Relaxed structures from a DFT study of these cases:
- N on Si's site with added H near the interface of Si2N2O on Si(001)
- N on Si's site near the interface of Si2N2O on Si(001)

They can include metastable forms and reference structures, such as a clean host or a free molecule. Learned potentials proposed many of the starting structures, and made any amorphous part.

A periodic cell (H8N51O25Si160, charge -2, net moment 1 μB), relaxed in r2SCAN:
244
Lattice="11.5491 0 0 0 11.5491 0 -0.0578 0.2343 28.0609" pbc="T T T"
O 7.35 7.476 0.091
N 11.335 0.225 0.163
N 3.51 3.325 0.348
Si 9.5 3.911 0.737
Si 6.549 11.487 0.688
Si 1.393 0.328 0.894
Si 5.107 3.691 0.936
Si 5.894 7.626 0.875
Si 1.378 7.765 0.913
Si 9.711 0.096 0.994
Si 10.496 7.803 1.003
Si 2.092 4.018 1.145
Si 1.922 9.808 2.039
Si 5.834 1.809 2.119
Si 9.651 5.866 2.095
Si 5.979 9.643 2.108
Si 5.615 5.703 2.198
Si 9.549 2.062 2.26
Si 9.776 9.673 2.263
Si 1.693 2.081 2.416
Si 1.95 5.98 2.366
Si 3.921 9.757 3.389
Si 3.829 1.922 3.498
Si 7.674 5.821 3.463
Si 7.65 1.99 3.605
Si 11.508 5.781 3.607
Si 7.808 9.619 3.586
Si 0.122 9.751 3.622
Si 3.853 5.93 3.701
Si 11.386 2.04 3.75
Si 3.859 0.046 4.901
Si 3.862 3.884 4.889
Si 7.708 3.941 4.918
Si 7.727 7.708 4.948
Si 0.033 7.77 4.929
Si 3.902 7.897 4.935
Si 7.732 11.583 4.933
Si 0 0.076 5.027
Si 11.514 3.949 5.058
Si 1.961 0.075 6.32
Si 5.789 0.064 6.278
Si 1.961 3.898 6.297
Si 5.777 3.94 6.271
Si 1.965 7.789 6.3
Si 5.804 7.805 6.325
Si 9.673 7.758 6.319
Si 9.589 3.942 6.361
Si 9.622 11.597 6.358
Si 5.798 2.012 7.634
Si 1.981 5.83 7.643
Si 1.966 2.001 7.681
Si 9.644 1.998 7.692
Si 5.777 5.844 7.663
Si 9.66 5.85 7.714
Si 1.947 9.704 7.684
Si 5.799 9.728 7.689
Si 9.65 9.678 7.712
Si 3.887 2.027 9.031
Si 7.713 2.011 9.021
Si 0.075 5.786 9.046
Si 7.713 5.852 9.028
Si 0.04 2.005 9.05
Si 3.861 5.809 9.05
Si 0.052 9.723 9.084
Si 3.868 9.733 9.06
Si 7.718 9.709 9.05
Si 3.901 0.139 10.422
Si 7.738 0.1 10.384
Si 7.74 3.927 10.395
Si 0.039 7.731 10.358
Si 3.854 7.759 10.353
Si 7.661 7.769 10.386
Si 0.107 0.133 10.471
Si 0.107 3.874 10.494
Si 3.882 3.901 10.468
Si 9.673 0.116 11.733
Si 9.633 7.734 11.66
Si 1.95 7.764 11.725
Si 5.838 0.169 11.752
Si 5.84 3.845 11.771
Si 9.669 3.895 11.775
Si 5.728 7.728 11.752
Si 2.048 0.26 11.897
Si 2.02 3.814 11.969
Si 5.693 9.725 12.981
Si 9.635 9.669 12.961
Si 1.937 9.755 12.975
Si 5.732 5.772 13.112
Si 1.939 5.864 13.131
Si 9.574 5.861 13.079
Si 5.699 2.008 13.209
Si 9.704 1.985 13.184
Si 2.129 2.009 13.672
Si 7.66 9.574 14.205
Si 0.012 9.831 14.289
Si 7.728 1.958 14.439
Si 11.496 5.983 14.401
Si 3.78 9.835 14.382
Si 3.834 5.652 14.536
Si 7.649 5.786 14.48
Si -0.016 2.037 14.719
N 3.173 1.983 15.225
Si 7.619 11.425 15.567
Si 3.757 7.787 15.68
Si 7.565 7.781 15.724
Si 11.516 7.996 15.67
Si 3.62 0.249 15.836
Si 7.766 3.868 15.876
Si 11.497 4.177 15.862
Si 3.638 3.62 15.979
Si 11.382 11.498 15.951
Si 5.717 10.826 16.777
Si 9.53 8.229 16.894
Si 5.588 8.226 17.034
Si 5.803 3.557 17.147
Si 1.851 7.86 17.063
Si 9.307 11.13 17.148
Si 1.779 11.136 17.245
Si 9.673 4.418 17.309
Si 1.77 4.588 17.308
O 9.262 1.02 17.995
N 1.686 6.28 18.012
N 1.916 9.46 17.961
N 9.07 9.597 18.046
N 6.06 2.16 18.257
H 10.031 3.37 18.291
Si 9.739 6.579 18.441
O 5.283 7.288 18.41
O 1.42 3.502 18.523
N 6.191 4.662 18.539
N 1.872 0.651 18.634
Si 6.128 0.469 18.694
N 8.235 7.151 19.089
Si 1.681 2.197 19.429
Si 5.446 5.972 19.364
Si 8.809 1.472 19.467
Si 6.588 3.271 19.459
Si 8.278 8.849 19.459
N 11.004 7.045 19.622
N 4.832 11.206 19.597
Si 3.288 0.341 19.698
Si 1.097 6.543 19.652
Si 1.653 9.452 19.661
N 7.475 0.466 19.859
H 7.889 6.669 19.912
O 6.793 9.38 19.927
N 3.336 2.049 19.961
N 8.186 3.029 19.953
N 4.056 5.144 19.978
O 0.074 9.652 20.014
N 2.092 7.903 20.324
O 10.08 1.192 20.44
Si 4.079 3.421 20.639
N 2.513 10.617 20.606
Si 10.836 8.398 20.698
Si 5.484 10.005 20.732
O 5.673 3.139 20.817
N 1.3 5.321 20.791
O 6.226 6.447 20.79
N 9.218 8.795 20.925
N 0.774 2.488 20.958
Si 2.963 5.477 21.235
N 4.71 8.579 21.423
Si 7.469 0.325 21.572
Si 10.804 2.082 21.59
Si 8.379 3.265 21.667
O 9.991 3.504 21.787
Si 1.312 3.906 21.784
Si 3.056 8.124 21.793
N 3.029 3.881 21.867
N 6.004 11.121 21.98
H 7.635 4.427 22.129
Si 5.892 7.429 22.071
O -0.042 8.19 22.174
Si 2.401 10.77 22.274
N 8.686 10.972 22.334
N 8.004 1.763 22.475
N 3.037 6.58 22.515
Si 8.671 9.286 22.465
N 7.161 8.447 22.719
O 3.59 11.711 22.747
O 1.051 11.418 22.834
N 2.571 9.249 22.979
Si 5.119 0.314 23.214
N 10.723 1.423 23.208
Si 9.107 0.715 23.399
N 5.149 2.027 23.365
H 6.028 2.525 23.394
N 0.789 4.26 23.442
N 5.373 6.371 23.448
H 6.787 8.751 23.62
Si 11.089 8.074 23.737
Si 0.789 1.084 23.877
O 7.939 6.053 23.858
N 10.523 6.498 23.94
N 9.72 9.124 23.905
N 2.182 2.119 23.953
Si 3.764 5.967 23.981
Si 3.859 2.597 24.29
N 3.483 4.307 24.433
Si 11.31 5.104 24.435
Si 6.516 5.965 24.602
Si 2.192 9.354 24.637
Si 1.877 3.671 24.667
Si 9.199 5.939 24.821
N 0.871 8.215 24.841
N 5.411 11.357 24.814
H 1.782 10.692 24.944
N 8.51 11.571 24.903
N 9.865 4.354 25.023
H 5.254 10.406 25.118
O 6.543 4.473 25.234
Si 9.197 10.039 25.272
O 0.551 0.71 25.439
N 3.206 6.781 25.403
O 3.459 9.291 25.727
O 6.425 7.122 25.755
N 0.664 5.536 25.881
Si 1.508 6.985 25.876
N 4.121 2.068 25.957
Si 5.418 0.973 26.072
N 6.861 1.958 26.141
O 8.067 9.193 26.098
O 8.903 6.686 26.234
N 9.791 1.74 26.323
N 1.627 3.24 26.334
O 10.405 10.49 26.273
Si 8.255 0.983 26.373
Si 10.973 0.477 26.544
Si 9.758 3.435 26.455
Si 6.874 3.624 26.607
Si 7.688 7.708 26.597
Si 3.554 7.94 26.648
Si 2.941 2.432 27.141
Si 0.798 4.419 27.268
N 8.368 3.883 27.372
N 1.993 7.675 27.387
O 5.457 11.66 27.463
O 5.779 4.233 27.585
N 10.787 3.982 27.699
O 4.718 8.017 27.731
H 10.024 8.18 27.653
O 2.405 1.009 27.776
N 8.149 0.288 28.004

A periodic cell (H8N51O25Si160, charge +1), relaxed in HSE06:
244
Lattice="11.5491 0 0 0 11.5491 0 -0.0578 0.2343 28.0609" pbc="T T T"
O 7.342 7.484 0.086
N 11.335 0.223 0.164
N 3.516 3.321 0.376
Si 9.512 3.912 0.731
Si 6.557 11.497 0.677
Si 1.388 0.33 0.89
Si 5.111 3.692 0.946
Si 5.889 7.631 0.859
Si 1.374 7.759 0.908
Si 9.715 0.101 0.98
Si 10.488 7.804 1.016
Si 2.092 4.016 1.145
Si 1.909 9.803 2.042
Si 5.836 1.808 2.131
Si 9.641 5.866 2.103
Si 5.981 9.645 2.103
Si 5.604 5.714 2.201
Si 9.548 2.06 2.258
Si 9.775 9.68 2.263
Si 1.688 2.08 2.415
Si 1.942 5.979 2.37
Si 3.915 9.758 3.382
Si 3.823 1.914 3.494
Si 7.666 5.819 3.471
Si 7.652 1.99 3.609
Si 11.498 5.775 3.609
Si 7.806 9.615 3.584
Si 0.113 9.746 3.625
Si 3.844 5.932 3.702
Si 11.38 2.041 3.752
Si 3.849 0.044 4.894
Si 3.855 3.881 4.875
Si 7.702 3.938 4.917
Si 7.72 7.707 4.948
Si 0.015 7.764 4.929
Si 3.889 7.901 4.927
Si 7.728 11.579 4.926
Si -0.008 0.074 5.021
Si 11.507 3.947 5.059
Si 1.951 0.072 6.309
Si 5.781 0.06 6.262
Si 1.956 3.896 6.283
Si 5.767 3.939 6.256
Si 9.656 7.749 6.335
Si 1.95 7.788 6.29
Si 5.791 7.805 6.318
Si 9.579 3.938 6.356
Si 9.613 11.592 6.351
Si 5.787 2.01 7.611
Si 1.969 5.825 7.628
Si 1.95 1.999 7.664
Si 9.638 1.994 7.681
Si 5.759 5.838 7.653
Si 9.649 5.827 7.729
Si 1.927 9.703 7.673
Si 5.785 9.731 7.68
Si 9.641 9.688 7.722
Si 0.03 2.002 9.04
Si 3.877 2.025 9
Si 7.695 2.01 8.997
Si 0.075 5.777 9.042
Si 3.845 5.817 9.034
Si 7.685 5.857 9.028
Si 3.85 9.72 9.041
Si 0.044 9.718 9.083
Si 7.695 9.701 9.05
Si 0.031 7.723 10.344
Si 3.837 7.757 10.347
Si 3.849 0.142 10.381
Si 7.763 0.118 10.371
Si 3.831 3.892 10.432
Si 7.761 3.906 10.384
Si 7.658 7.768 10.389
Si 0.096 0.133 10.455
Si 0.1 3.862 10.487
Si 9.677 0.104 11.741
Si 5.789 3.96 11.728
Si 5.718 7.729 11.734
Si 9.634 7.733 11.65
Si 1.934 7.756 11.712
Si 5.787 11.602 11.695
Si 9.672 3.91 11.785
Si 2.03 0.23 11.89
Si 2.006 3.828 11.973
Si 6.213 2.003 12.895
Si 1.922 9.733 12.97
Si 5.699 9.68 13.022
Si 9.648 9.657 12.962
Si 5.736 5.821 13.149
Si 1.923 5.874 13.129
Si 9.578 5.875 13.084
Si 9.751 1.988 13.163
Si 2.112 1.989 13.654
Si 7.683 9.564 14.205
Si 0.014 9.832 14.299
Si 11.494 5.993 14.409
Si 3.761 9.804 14.369
Si 3.816 5.67 14.523
Si 7.665 5.81 14.486
Si 7.836 1.957 14.57
Si -0.006 2.035 14.76
N 3.336 1.965 15.057
Si 7.622 11.381 15.595
Si 3.747 7.783 15.702
Si 7.571 7.796 15.746
Si 11.512 8.002 15.684
Si 3.622 0.22 15.812
Si 3.669 3.617 15.946
Si 7.777 3.926 15.918
Si 11.497 4.193 15.871
Si 11.382 11.483 15.971
Si 5.714 10.827 16.807
Si 9.534 8.236 16.918
Si 5.586 8.219 17.042
Si 1.843 7.86 17.084
Si 5.817 3.55 17.178
Si 9.314 11.127 17.182
Si 9.688 4.437 17.334
Si 1.767 4.591 17.318
Si 1.776 11.136 17.273
O 9.256 1.02 17.998
N 1.691 6.276 18.009
N 1.928 9.464 17.961
N 9.076 9.598 18.049
N 6.07 2.159 18.257
H 10.022 3.357 18.281
O 5.293 7.274 18.392
O 1.442 3.484 18.498
N 6.188 4.655 18.539
Si 9.752 6.593 18.468
N 1.897 0.655 18.633
Si 6.133 0.475 18.727
N 8.242 7.161 19.086
Si 1.697 2.201 19.445
Si 5.446 5.969 19.377
Si 8.815 1.474 19.482
Si 6.598 3.267 19.474
Si 8.284 8.854 19.478
N 11.017 7.043 19.624
N 4.839 11.203 19.6
Si 3.299 0.34 19.719
Si 1.11 6.541 19.67
Si 1.664 9.45 19.674
N 7.479 0.472 19.865
N 8.198 3.034 19.946
H 7.873 6.68 19.901
O 6.799 9.395 19.909
N 3.349 2.05 19.963
N 4.062 5.136 19.978
O 0.084 9.641 20.002
N 2.104 7.899 20.321
O 10.095 1.193 20.431
N 2.522 10.615 20.612
Si 4.088 3.421 20.651
Si 10.846 8.4 20.707
Si 5.499 10.006 20.75
O 5.681 3.137 20.818
N 1.316 5.312 20.788
O 6.232 6.453 20.781
N 9.229 8.8 20.925
N 0.784 2.49 20.951
Si 2.974 5.476 21.241
N 4.721 8.58 21.42
Si 7.479 0.328 21.584
Si 10.814 2.078 21.591
Si 8.397 3.264 21.669
O 10.007 3.5 21.773
Si 1.323 3.9 21.798
Si 3.071 8.129 21.798
N 3.04 3.881 21.873
N 6.011 11.131 21.985
H 7.652 4.428 22.124
Si 5.897 7.427 22.076
O -0.041 8.185 22.177
Si 2.412 10.772 22.287
N 8.695 10.972 22.336
N 8.024 1.762 22.468
N 3.055 6.583 22.509
Si 8.678 9.287 22.471
N 7.164 8.454 22.707
O 3.603 11.717 22.737
O 1.068 11.433 22.833
N 2.579 9.249 22.981
Si 5.124 0.323 23.225
N 10.735 1.423 23.203
Si 9.124 0.716 23.398
N 5.154 2.035 23.377
H 6.032 2.532 23.415
N 0.79 4.257 23.441
N 5.381 6.374 23.449
H 6.777 8.776 23.594
Si 11.089 8.072 23.742
Si 0.802 1.092 23.88
O 7.944 6.05 23.862
N 9.724 9.127 23.905
N 2.186 2.135 23.96
Si 3.772 5.972 23.983
N 10.525 6.499 23.951
Si 3.86 2.606 24.298
N 3.485 4.317 24.436
Si 11.309 5.101 24.431
Si 6.524 5.977 24.609
Si 2.186 9.35 24.64
Si 1.881 3.689 24.68
Si 9.199 5.942 24.83
N 0.871 8.208 24.84
N 5.412 11.365 24.821
H 1.761 10.688 24.929
N 8.525 11.582 24.904
N 9.87 4.359 25.033
H 5.222 10.423 25.132
O 6.55 4.495 25.262
Si 9.204 10.045 25.272
O 0.557 0.712 25.439
N 3.208 6.796 25.398
O 6.428 7.145 25.746
O 3.44 9.301 25.74
N 0.693 5.514 25.864
Si 1.513 6.98 25.866
N 4.128 2.081 25.967
Si 5.426 0.988 26.07
N 6.872 1.967 26.147
O 8.082 9.202 26.104
O 8.898 6.691 26.239
N 9.8 1.745 26.333
N 1.642 3.236 26.347
O 10.408 10.496 26.276
Si 8.264 0.991 26.372
Si 10.977 0.478 26.538
Si 9.768 3.439 26.46
Si 6.886 3.631 26.616
Si 7.69 7.72 26.59
Si 3.544 7.947 26.647
Si 2.95 2.431 27.151
Si 0.809 4.416 27.261
N 8.382 3.883 27.386
N 1.983 7.664 27.387
O 5.462 11.681 27.468
O 5.802 4.224 27.615
N 10.799 3.99 27.705
O 4.699 8.015 27.741
H 10.015 8.167 27.668
O 2.414 1.013 27.796
N 8.153 0.297 28.01

A periodic cell (H8N51O25Si160, net moment 1 μB), relaxed in HSE06:
244
Lattice="11.5491 0 0 0 11.5491 0 -0.0578 0.2343 28.0609" pbc="T T T"
O 7.341 7.493 0.089
N 11.326 0.225 0.162
N 3.503 3.316 0.376
Si 9.506 3.905 0.726
Si 6.545 11.491 0.669
Si 1.378 0.323 0.889
Si 5.099 3.683 0.944
Si 5.881 7.628 0.858
Si 1.362 7.75 0.913
Si 9.704 0.09 0.975
Si 10.477 7.787 1.018
Si 2.077 4.006 1.148
Si 5.819 1.792 2.124
Si 9.626 5.847 2.102
Si 5.965 9.636 2.1
Si 1.888 9.789 2.051
Si 5.588 5.702 2.193
Si 9.533 2.045 2.251
Si 9.757 9.664 2.257
Si 1.674 2.064 2.417
Si 1.924 5.963 2.374
Si 3.897 9.729 3.386
Si 3.809 1.884 3.492
Si 7.646 5.783 3.46
Si 7.636 1.959 3.601
Si 11.477 5.742 3.611
Si 7.79 9.586 3.58
Si 0.085 9.714 3.633
Si 11.362 2.008 3.749
Si 3.829 5.902 3.7
Si 3.837 3.847 4.873
Si 7.677 3.902 4.909
Si 7.696 7.665 4.931
Si 11.525 7.722 4.936
Si 3.869 7.863 4.931
Si 7.706 11.548 4.921
Si 3.829 11.561 4.896
Si 11.51 0.043 5.027
Si 11.48 3.909 5.059
Si 1.933 3.848 6.277
Si 5.747 3.891 6.257
Si 1.919 7.736 6.282
Si 9.607 7.682 6.344
Si 5.779 7.753 6.31
Si 1.926 11.578 6.306
Si 5.762 11.568 6.263
Si 9.546 3.886 6.352
Si 9.58 11.553 6.357
Si 5.765 1.964 7.62
Si 1.937 5.772 7.625
Si 1.926 1.952 7.663
Si 9.585 1.953 7.695
Si 5.746 5.787 7.652
Si 9.589 5.752 7.748
Si 1.894 9.649 7.658
Si 9.583 9.628 7.706
Si 5.775 9.675 7.666
Si -0.008 1.951 9.022
Si 3.851 1.965 9.002
Si 7.653 1.955 9.038
Si 0.033 5.704 9.034
Si 3.827 5.758 9.014
Si -0.012 9.641 9.042
Si 3.833 9.643 9.001
Si 7.636 5.735 9.083
Si 7.662 9.663 9.072
Si 0.002 7.656 10.322
Si 3.827 7.691 10.326
Si 3.843 11.591 10.338
Si 3.824 3.851 10.421
Si 7.651 7.695 10.365
Si -0.004 11.6 10.389
Si 7.67 11.616 10.423
Si 0.045 3.798 10.492
Si 7.623 3.797 10.509
Si 9.618 7.681 11.647
Si 5.724 7.625 11.697
Si 1.913 7.669 11.678
Si 1.95 11.638 11.724
Si 9.623 11.628 11.747
Si 9.62 3.84 11.804
Si 5.717 11.576 11.753
Si 5.645 3.732 11.901
Si 1.996 3.76 11.924
Si 9.629 9.619 12.946
Si 1.9 9.653 12.918
Si 5.699 9.579 12.957
Si 5.734 5.736 13.129
Si 1.923 5.804 13.123
Si 9.576 5.825 13.084
Si 9.674 1.945 13.219
Si 5.421 1.773 13.349
Si 2.246 1.791 13.392
Si 7.665 9.52 14.192
N 3.842 1.431 14.262
Si 3.768 9.643 14.282
Si 0.009 9.809 14.266
Si 11.502 5.97 14.407
Si 7.631 1.904 14.532
Si 3.84 5.817 14.509
Si 7.663 5.765 14.481
Si 0.118 2.003 14.715
Si 3.792 11.597 15.549
Si 7.677 11.349 15.582
Si 3.759 7.815 15.72
Si 7.583 7.756 15.737
Si -0.026 8.001 15.669
Si 7.798 3.875 15.898
Si 0.044 4.178 15.874
Si 11.439 11.476 15.94
Si 3.806 4.255 16.248
Si 5.782 10.805 16.79
Si 9.546 8.225 16.907
Si 5.623 8.228 17.044
Si 1.849 7.93 17.083
Si 5.895 3.717 17.249
Si 9.369 11.118 17.163
Si 1.862 11.198 17.188
Si 9.737 4.416 17.305
Si 1.795 4.746 17.378
N 1.97 9.537 17.943
O 9.293 1.008 17.993
N 9.101 9.594 18.042
N 1.655 6.395 18.054
N 6.07 2.244 18.272
H 10.054 3.355 18.282
O 5.322 7.309 18.416
O 1.511 3.574 18.513
Si 9.765 6.597 18.469
N 1.982 0.726 18.554
N 6.325 4.734 18.639
Si 6.142 0.539 18.692
N 8.258 7.173 19.095
Si 1.751 2.259 19.41
Si 5.503 6.021 19.415
Si 8.85 1.479 19.469
Si 6.645 3.3 19.516
Si 8.296 8.87 19.466
N 4.862 11.242 19.578
Si 3.329 0.388 19.691
Si 1.101 6.617 19.702
N 11 7.072 19.659
Si 1.672 9.516 19.652
N 7.489 0.508 19.848
H 7.908 6.699 19.92
O 6.814 9.421 19.906
N 3.384 2.09 19.971
N 8.248 3.037 19.955
N 4.11 5.173 19.988
O 0.086 9.679 19.979
N 2.104 7.97 20.331
O 10.124 1.197 20.431
N 2.515 10.689 20.592
Si 4.125 3.457 20.66
Si 10.843 8.448 20.704
Si 5.518 10.051 20.73
N 1.34 5.362 20.787
O 6.259 6.518 20.825
N 0.813 2.524 20.923
O 5.715 3.166 20.854
N 9.226 8.839 20.926
Si 2.999 5.514 21.232
N 4.728 8.636 21.424
Si 7.493 0.37 21.569
Si 10.851 2.093 21.575
Si 8.444 3.288 21.667
O 10.053 3.52 21.77
Si 1.341 3.938 21.78
Si 3.078 8.176 21.795
N 3.057 3.922 21.868
N 6.025 11.176 21.971
H 7.708 4.465 22.107
Si 5.899 7.489 22.102
O -0.038 8.238 22.174
Si 2.422 10.818 22.272
N 8.705 11.01 22.328
N 8.042 1.798 22.471
N 3.07 6.626 22.501
Si 8.679 9.327 22.469
O 3.616 0.206 22.726
N 7.164 8.508 22.735
O 1.08 11.466 22.835
N 2.583 9.296 22.977
Si 5.136 0.354 23.215
N 10.752 1.449 23.198
Si 9.137 0.746 23.394
N 5.167 2.063 23.39
H 6.04 2.568 23.407
N 0.802 4.288 23.43
N 5.381 6.419 23.464
H 6.786 8.848 23.618
Si 11.089 8.098 23.734
Si 0.81 1.122 23.883
O 7.941 6.073 23.861
N 10.526 6.522 23.941
N 9.725 9.153 23.902
N 2.194 2.163 23.957
Si 3.773 6.005 23.98
Si 3.866 2.632 24.302
N 3.493 4.346 24.436
Si 11.312 5.122 24.419
Si 6.524 6.001 24.614
Si 2.181 9.378 24.635
Si 1.887 3.718 24.674
Si 9.202 5.963 24.822
N 0.872 8.228 24.831
N 5.412 11.379 24.809
H 1.745 10.708 24.941
N 8.528 11.6 24.896
N 9.871 4.379 25.021
H 5.199 10.44 25.115
O 6.546 4.515 25.26
Si 9.205 10.065 25.268
O 0.558 0.743 25.441
N 3.201 6.818 25.395
O 3.433 9.322 25.741
O 6.435 7.162 25.757
N 0.69 5.531 25.859
Si 1.507 6.998 25.862
N 4.123 2.091 25.967
Si 5.422 0.997 26.064
N 6.866 1.977 26.143
O 8.09 9.219 26.109
O 8.904 6.708 26.234
N 9.794 1.761 26.329
N 1.641 3.254 26.338
O 10.414 10.513 26.267
Si 8.259 1.002 26.368
Si 9.762 3.456 26.448
Si 10.975 0.497 26.536
Si 6.88 3.641 26.611
Si 7.698 7.736 26.596
Si 3.535 7.966 26.647
Si 2.938 2.434 27.147
Si 0.804 4.427 27.258
N 8.376 3.896 27.374
N 1.975 7.677 27.387
O 5.456 11.68 27.454
O 5.79 4.218 27.611
N 10.792 4.001 27.695
O 4.695 8.022 27.735
H 10.014 8.15 27.666
O 2.397 1.014 27.787
N 8.144 0.295 27.999

A periodic cell (H8N51O25Si160, charge -1), relaxed in HSE06:
244
Lattice="11.5491 0 0 0 11.5491 0 -0.0578 0.2343 28.0609" pbc="T T T"
O 7.341 7.502 0.087
N 11.326 0.227 0.158
N 3.503 3.317 0.374
Si 9.508 3.906 0.728
Si 6.545 11.495 0.667
Si 1.378 0.326 0.887
Si 5.099 3.684 0.945
Si 5.881 7.632 0.857
Si 1.363 7.753 0.915
Si 9.704 0.092 0.973
Si 10.478 7.788 1.019
Si 2.078 4.006 1.147
Si 5.819 1.794 2.127
Si 9.629 5.847 2.104
Si 5.965 9.639 2.101
Si 1.888 9.792 2.053
Si 5.589 5.704 2.192
Si 9.534 2.045 2.253
Si 9.758 9.666 2.257
Si 1.675 2.065 2.418
Si 1.926 5.963 2.374
Si 3.897 9.73 3.39
Si 3.809 1.883 3.496
Si 7.647 5.783 3.462
Si 7.637 1.958 3.604
Si 11.48 5.74 3.612
Si 7.79 9.587 3.581
Si 0.085 9.715 3.636
Si 3.83 5.901 3.701
Si 11.363 2.006 3.752
Si 3.839 3.847 4.878
Si 7.678 3.902 4.913
Si 7.697 7.665 4.933
Si 11.527 7.72 4.937
Si 3.869 7.861 4.934
Si 7.707 11.547 4.927
Si 3.83 11.56 4.902
Si 11.511 0.041 5.032
Si 11.481 3.908 5.063
Si 1.934 3.846 6.283
Si 5.749 3.889 6.263
Si 1.92 7.732 6.286
Si 5.781 7.75 6.314
Si 9.61 7.677 6.345
Si 1.926 11.576 6.313
Si 5.764 11.566 6.27
Si 9.548 3.884 6.357
Si 9.581 11.549 6.366
Si 5.767 1.962 7.627
Si 1.938 5.77 7.632
Si 1.927 1.95 7.671
Si 9.587 1.953 7.702
Si 5.747 5.785 7.659
Si 1.895 9.644 7.665
Si 9.585 9.618 7.71
Si 5.775 9.67 7.672
Si 9.591 5.751 7.756
Si -0.006 1.95 9.032
Si 3.853 1.963 9.01
Si 7.656 1.952 9.046
Si 0.035 5.7 9.044
Si 3.828 5.756 9.024
Si -0.011 9.633 9.05
Si 3.833 9.638 9.009
Si 7.637 5.73 9.092
Si 7.665 9.648 9.075
Si 0.007 7.65 10.337
Si 3.827 7.688 10.339
Si 3.843 11.587 10.344
Si 3.825 3.848 10.432
Si 7.643 7.685 10.383
Si -0.001 11.593 10.395
Si 7.681 11.602 10.417
Si 0.052 3.796 10.507
Si 7.623 3.794 10.521
Si 5.716 7.606 11.724
Si 1.917 7.658 11.699
Si 9.618 7.673 11.656
Si 1.949 11.644 11.732
Si 5.731 11.561 11.74
Si 9.622 3.835 11.813
Si 9.625 11.625 11.752
Si 5.646 3.73 11.915
Si 2.002 3.764 11.942
Si 1.906 9.655 12.922
Si 5.693 9.574 12.962
Si 9.63 9.615 12.952
Si 9.576 5.82 13.097
Si 9.678 1.941 13.232
Si 5.697 5.722 13.172
Si 1.959 5.802 13.158
Si 5.433 1.748 13.328
Si 2.261 1.795 13.399
N 3.862 1.335 14.171
Si 7.662 9.516 14.195
Si 3.767 9.634 14.298
Si 0.013 9.805 14.27
Si 11.511 5.959 14.409
Si 7.629 1.91 14.537
Si 7.656 5.752 14.486
Si 3.834 5.736 14.617
Si 0.132 2.017 14.722
Si 3.8 11.601 15.537
Si 7.676 11.35 15.58
Si 7.581 7.749 15.739
Si 3.766 7.791 15.706
Si -0.014 7.994 15.672
Si 7.76 3.874 15.922
Si 0.07 4.182 15.892
Si 11.447 11.482 15.936
Si 3.701 3.937 16.135
Si 5.778 10.806 16.784
Si 9.55 8.225 16.899
Si 5.615 8.232 17.038
Si 1.871 7.926 17.084
Si 5.797 3.741 17.222
Si 9.373 11.119 17.155
Si 1.875 11.206 17.178
Si 9.735 4.412 17.289
Si 1.876 4.734 17.359
N 1.979 9.543 17.942
O 9.296 1.009 17.988
N 9.106 9.595 18.039
N 1.682 6.399 18.055
N 6.056 2.253 18.266
H 10.05 3.366 18.285
O 5.319 7.333 18.427
O 1.505 3.601 18.536
Si 9.766 6.592 18.458
N 1.981 0.731 18.554
N 6.306 4.747 18.626
Si 6.133 0.557 18.678
N 8.262 7.175 19.092
Si 1.753 2.272 19.398
Si 5.494 6.03 19.404
Si 8.843 1.489 19.456
Si 6.636 3.315 19.488
Si 8.299 8.871 19.457
N 11.005 7.075 19.649
Si 1.677 9.521 19.646
N 4.859 11.249 19.573
Si 3.327 0.397 19.686
Si 1.107 6.617 19.685
N 7.485 0.514 19.839
N 8.238 3.046 19.945
H 7.906 6.697 19.913
O 6.82 9.425 19.911
N 3.38 2.096 19.978
N 4.105 5.187 19.996
O 0.091 9.685 19.982
N 2.105 7.976 20.333
O 10.113 1.209 20.428
N 2.519 10.695 20.593
Si 4.124 3.469 20.653
Si 10.848 8.446 20.693
Si 5.516 10.058 20.718
O 5.714 3.18 20.843
N 1.334 5.376 20.796
O 6.255 6.524 20.821
N 0.81 2.529 20.924
N 9.232 8.842 20.921
Si 2.994 5.523 21.235
N 4.728 8.646 21.426
Si 7.49 0.376 21.556
Si 10.846 2.106 21.566
Si 8.433 3.294 21.651
O 10.042 3.528 21.77
Si 1.339 3.945 21.771
Si 3.076 8.183 21.791
N 3.055 3.929 21.869
N 6.024 11.181 21.965
H 7.699 4.468 22.103
Si 5.899 7.496 22.093
O -0.039 8.237 22.171
Si 2.422 10.823 22.268
N 8.7 11.015 22.323
N 8.036 1.804 22.464
N 3.068 6.635 22.506
Si 8.681 9.331 22.458
O 3.614 0.205 22.744
N 7.168 8.509 22.732
O 1.079 11.468 22.837
N 2.581 9.301 22.977
Si 5.14 0.355 23.21
N 10.748 1.456 23.192
Si 9.132 0.753 23.383
N 5.17 2.064 23.391
H 6.035 2.58 23.368
N 0.802 4.293 23.432
N 5.381 6.426 23.463
H 6.787 8.856 23.611
Si 11.089 8.103 23.727
Si 0.805 1.129 23.874
O 7.942 6.077 23.863
N 10.527 6.527 23.944
N 9.727 9.159 23.897
N 2.194 2.166 23.957
Si 3.773 6.011 23.976
Si 3.866 2.636 24.294
N 3.494 4.35 24.437
Si 11.313 5.127 24.421
Si 6.523 6.008 24.611
Si 2.179 9.383 24.631
Si 1.888 3.719 24.667
Si 9.203 5.968 24.823
N 0.871 8.232 24.83
N 5.42 11.383 24.808
H 1.74 10.71 24.947
N 8.53 11.607 24.892
N 9.871 4.385 25.024
H 5.197 10.446 25.114
O 6.548 4.524 25.264
Si 9.206 10.071 25.26
O 0.554 0.752 25.436
N 3.2 6.819 25.398
O 3.433 9.325 25.739
O 6.435 7.168 25.757
N 0.682 5.541 25.867
Si 1.506 7.004 25.862
N 4.122 2.094 25.963
Si 5.423 1.003 26.058
N 6.868 1.983 26.142
O 8.092 9.225 26.105
O 8.904 6.714 26.235
N 9.793 1.766 26.332
N 1.642 3.262 26.335
O 10.413 10.518 26.263
Si 8.26 1.005 26.363
Si 9.763 3.46 26.449
Si 10.974 0.501 26.531
Si 6.881 3.646 26.611
Si 7.698 7.744 26.593
Si 3.534 7.97 26.646
Si 2.938 2.439 27.142
Si 0.804 4.432 27.256
N 8.377 3.901 27.377
N 1.974 7.684 27.387
O 5.456 11.688 27.452
O 5.79 4.218 27.613
N 10.794 4.002 27.697
O 4.694 8.026 27.735
H 10.017 8.152 27.668
O 2.395 1.019 27.782
N 8.143 0.298 27.996
